r²SCAN run on amorphous InGaZnO4 cooled from the melt at 270 K/ps, O atom (bonded to 2 In and 1 Ga; 3.04 Å from the defect) at interstitial H (charge +1; as a hydroxyl; nearest metals In at 2.6 Å, In at 2.7 Å, In at 2.8 Å, Ga at 2.8 Å and Zn at 2.9 Å) (remark: such values missed their lab check; a learned potential made the glass; includes a lasting rearrangement of the glass) finished: C_Q (e²qQ/h) of ¹⁷O = 5.01 MHz, quadrupole asymmetry parameter η = 0.73